Computed values

With HSE06, we obtain for tetragonal AuIn2Ti3 (space group #123) (remark: doubtful: it includes the strain energy of another functional's geometry) a formation energy of -0.25 eV atom⁻¹.
Calculations on spinel MgV2O4 (space group Fd-3m) with mBEEF (remark: not the ground state; doubtful: it includes the strain energy of another functional's geometry) yield a formation energy of -2.79 eV atom⁻¹.
Calculations on orthorhombic GeMo2Pd2Si (space group #26) with AM05 (remark: doubtful: it includes the strain energy of another functional's geometry) yield a formation energy of -0.33 eV atom⁻¹.
With HSE06, we obtain for monoclinic Mn6Mo2NbSi3 (space group #12) a formation energy of 0.52 eV atom⁻¹.
Calculations on orthorhombic SSn2Te (space group #38) with r2SCAN+rVV10 yield a formation energy of -0.33 eV atom⁻¹.
Calculations on rhombohedral BaCaSeTe (space group #160) with r2SCAN yield a formation energy of -2.14 eV atom⁻¹.
With r2SCAN+D3(BJ), we obtain for NbSn2S4Se2 (space group P3m1) a formation energy of -0.49 eV atom⁻¹.
Calculations on orthorhombic PtSi2Ti (space group #47) with PET-MAD-S 1.6 (machine-learned potential) (remark: doubtful: it relaxed to a cell whose proportions differ from the given one's by over 8%) yield a formation energy of -0.61 eV atom⁻¹.
With PBEsol, we obtain for hexagonal Ni5Si (space group #189) a formation energy of -0.33 eV atom⁻¹.
Calculations on trigonal C4Ru3Ti3 (space group #156) with MACE-MPA-0 (machine-learned potential) (remark: doubtful: it relaxed to a cell whose proportions differ from the given one's by over 8%) yield a formation energy of 0.02 eV atom⁻¹.
Calculations on orthorhombic Cd4Co (space group #72) with r2SCAN (remark: doubtful) yield a formation energy of 0.17 eV atom⁻¹.
With SCAN, we obtain for hexagonal AgCd3CuY3Zn (space group #174) (remark: doubtful: it includes the strain energy of another functional's geometry) a formation energy of -0.44 eV atom⁻¹.
With SOGGA, we obtain for Pt2GaSn (space group Fdd2) a formation energy of -0.60 eV atom⁻¹.
Calculations on Cu2GaVS4 (space group I-4) with HSE06 (remark: doubtful: it includes the strain energy of another functional's geometry) yield a formation energy of -0.82 eV atom⁻¹.
With HSE06+D3(BJ), we obtain for Ge4H11NO2Te (space group Pmn21) (remark: doubtful: it includes the strain energy of another functional's geometry) a formation energy of 0.03 eV atom⁻¹.
Calculations on trigonal C6Nb3Si2W (space group #156) with MACE-MPA-0 (machine-learned potential) yield a formation energy of 0.09 eV atom⁻¹.
Calculations on Cd2SnSSe2 (space group P-3m1) with HSE06 (remark: doubtful: it includes the strain energy of another functional's geometry) yield a formation energy of -0.52 eV atom⁻¹.
With PBEsol, we obtain for cubic Br6Tl2W (space group #225) a formation energy of -0.72 eV atom⁻¹.
Calculations on hexagonal Al3NiPdPtZr3 (space group #190) with LDA (remark: doubtful: it includes the strain energy of another functional's geometry) yield a formation energy of -0.84 eV atom⁻¹.
Calculations on tetragonal Al2Fe3Ti (space group #123) with PBEsol yield a formation energy of -0.42 eV atom⁻¹.
With r2SCAN, we obtain for tetragonal Al4CoIr5 (space group #123) (remark: doubtful: it includes the strain energy of another functional's geometry) a formation energy of -0.82 eV atom⁻¹.
Calculations on trigonal Cl6MnNi (space group #162) with rev-vdW-DF2 yield a formation energy of -0.90 eV atom⁻¹.
With RPA@r2SCAN, we obtain for hexagonal HfTe2 (space group #186) a formation energy of -0.92 eV atom⁻¹.
With r2SCAN+D3(BJ), we obtain for monoclinic CsNaS2Zn (space group #15) (remark: doubtful: it includes the strain energy of another functional's geometry) a formation energy of -1.28 eV atom⁻¹.
With r2SCAN, we obtain for WCu4 (space group R-3m) a formation energy of 0.23 eV atom⁻¹.
Calculations on hexagonal NbSi (space group #194) with optB88-vdW (remark: doubtful: it includes the strain energy of another functional's geometry) yield a formation energy of -0.21 eV atom⁻¹.
With PBEsol, we obtain for Fe2CoNi (space group I4/mmm) a formation energy of 0.01 eV atom⁻¹.
With PBE+U, we obtain for hexagonal CdCr3O8Zn (space group #186) a formation energy of -1.85 eV atom⁻¹.
Calculations on tetragonal CrGeRh2 (space group #139) with PBEsol yield a formation energy of -0.37 eV atom⁻¹.
Calculations on monoclinic Lu2NbO7Ti (space group #8) with SCAN (remark: doubtful: it includes the strain energy of another functional's geometry) yield a formation energy of -3.45 eV atom⁻¹.
Calculations on SnMoS4 (space group Cm) with HSE06 (remark: doubtful: it includes the strain energy of another functional's geometry) yield a formation energy of -0.37 eV atom⁻¹.
Calculations on Rb2LaLuTe4 (space group P2/m) with MS1 yield a formation energy of -1.48 eV atom⁻¹.